Computed values

Compound, System, Theory, Remark, "Ea,app (from the gas-phase reactant) [eV]"
reaction MoCp(CO)2(NO)* → Mo(CO)2(NO)* + (Cp)* on Mo(110) precovered with 11.4 H per nm², lateral cell area: 1.75 nm², optB88-vdW//rev-vdW-DF2, the same calculation in rev-vdW-DF2 missed its lab check on clean surfaces' barriers; DFT didn't follow the whole path, -0.82